DFT results

Rb3Se2S (P-62m) was studied in r2SCAN+rVV10, where its mean Bader charge (Rb) equals 0.79 e, its mean Bader charge (Se) equals -0.79 e and its mean Bader charge (S) equals -0.80 e.
monoclinic Ca₃IrO₆ (P2₁/c) was studied in r2SCAN meta-GGA, where its mean Bader charge (Ca) equals 1.59 e, its mean Bader charge (Ir) equals 2.30 e and its mean Bader charge (O) equals -1.18 e.
Rb3Ac2BiS6 (C2/m) was studied in r2SCAN+rVV10, where its mean Bader charge (Rb) equals 0.80 e, its mean Bader charge (Bi) equals 1.37 e, its mean Bader charge (Ac) equals 2.06 e and its mean Bader charge (S) equals -1.32 e.
trigonal SrFeTeO₆ (P-31c) was studied in r2SCAN+U, where its mean Bader charge (Sr) equals 1.72 e, its mean Bader charge (Fe) equals 1.98 e, its mean Bader charge (Te) equals 3.42 e and its mean Bader charge (O) equals -1.19 e.
Within r2SCAN meta-GGA, Gd3YAl4O12 (Pm) is found to have a mean Bader charge (Gd) of 2.16 e, a mean Bader charge (Y) of 2.24 e, a mean Bader charge (Al) of 2.59 e and a mean Bader charge (O) of -1.59 e.
Within r2SCAN meta-GGA, orthorhombic Ta₂Nb₁₀InSn₃ (Pmmm) is found to have a mean Bader charge (Ta) of 0.24 e, a mean Bader charge (Nb) of 0.32 e, a mean Bader charge (In) of -0.80 e and a mean Bader charge (Sn) of -0.95 e.
Within r2SCAN meta-GGA, tetragonal La₃Ag₂Au (P4/mmm) is found to have a mean Bader charge (La) of 1.38 e, a mean Bader charge (Ag) of -1.27 e and a mean Bader charge (Au) of -1.59 e.
Ca2Zn5Al3 (P-4m2) was studied in r2SCAN meta-GGA, where its mean Bader charge (Ca) equals 1.38 e, its mean Bader charge (Zn) equals -0.57 e and its mean Bader charge (Al) equals 0.03 e.
Within r2SCAN meta-GGA, tetragonal La₅Au₄Ga (P4/mmm) is found to have a mean Bader charge (La) of 1.44 e, a mean Bader charge (Au) of -1.48 e and a mean Bader charge (Ga) of -1.27 e.
orthorhombic BaSrCuSi₃ (Fmmm) was studied in r2SCAN meta-GGA, where its mean Bader charge (Ba) equals 1.20 e, its mean Bader charge (Sr) equals 1.40 e, its mean Bader charge (Cu) equals -0.46 e and its mean Bader charge (Si) equals -0.71 e.
monoclinic C₁₂H₁₄I₂N₂ (P2₁/c) was studied in r2SCAN+rVV10, where its mean Bader charge (C) equals 0.20 e, its mean Bader charge (H) equals 0.12 e, its mean Bader charge (N) equals -1.35 e and its mean Bader charge (I) equals -0.69 e.
orthorhombic La₄Bi₂PS (Imma) was studied in r2SCAN+rVV10, where its mean Bader charge (La) equals 1.59 e, its mean Bader charge (Bi) equals -1.53 e, its mean Bader charge (P) equals -1.83 e and its mean Bader charge (S) equals -1.48 e.
orthorhombic ScFe₂GaC (Cmcm) was studied in r2SCAN meta-GGA, where its mean Bader charge (Sc) equals 1.72 e, its mean Bader charge (Fe) equals 0.14 e, its mean Bader charge (Ga) equals -0.44 e and its mean Bader charge (C) equals -1.56 e.
Within r2SCAN meta-GGA, orthorhombic HfPd₆Ge (Cmmm) is found to have a mean Bader charge (Hf) of 1.84 e, a mean Bader charge (Pd) of -0.38 e and a mean Bader charge (Ge) of 0.46 e.
Within r2SCAN+rVV10, monoclinic Cd(BF₄)Br (C2/m) is found to have a mean Bader charge (Cd) of 1.35 e, a mean Bader charge (B) of 2.52 e, a mean Bader charge (Br) of -0.46 e and a mean Bader charge (F) of -0.85 e.
LiHg2I (Cmcm) was studied in r2SCAN+rVV10, where its mean Bader charge (Li) equals 0.91 e, its mean Bader charge (Hg) equals -0.01 e and its mean Bader charge (I) equals -0.89 e.
Within r2SCAN meta-GGA, monoclinic MnPd₆Ga₂ (C2/m) is found to have a mean Bader charge (Mn) of 0.92 e, a mean Bader charge (Pd) of -0.35 e and a mean Bader charge (Ga) of 0.59 e.
rhombohedral ZnNi₂SbO₆ (R3) was studied in r2SCAN+U, where its mean Bader charge (Zn) equals 1.40 e, its mean Bader charge (Ni) equals 1.41 e, its mean Bader charge (Sb) equals 3.01 e and its mean Bader charge (O) equals -1.20 e.
rock-salt ScSb (Fm-3m) was studied in r2SCAN+rVV10, where its mean Bader charge (Sc) equals 1.58 e and its mean Bader charge (Sb) equals -1.58 e.
Within r2SCAN+rVV10, orthorhombic Ba₃Pd (Cmcm) is found to have a mean Bader charge (Ba) of 0.62 e and a mean Bader charge (Pd) of -1.87 e.
Within r2SCAN meta-GGA, monoclinic Pu₂(CN₂)₃ (C2/m) is found to have a mean Bader charge (Pu) of 2.13 e, a mean Bader charge (C) of 1.77 e and a mean Bader charge (N) of -1.59 e.
Ag3Au7Sn2 (P2/m) was studied in r2SCAN meta-GGA, where its mean Bader charge (Ag) equals 0.17 e, its mean Bader charge (Au) equals -0.30 e and its mean Bader charge (Sn) equals 0.78 e.
Within r2SCAN meta-GGA, tetragonal YSc₅Ni₄ (P4/mmm) is found to have a mean Bader charge (Y) of 0.02 e, a mean Bader charge (Sc) of 1.31 e and a mean Bader charge (Ni) of -1.64 e.
Within r2SCAN+rVV10, monoclinic C₇H₄O₃Pb (P2₁/c) is found to have a mean Bader charge (Pb) of 1.48 e, a mean Bader charge (H) of 0.05 e, a mean Bader charge (C) of 0.30 e and a mean Bader charge (O) of -1.26 e.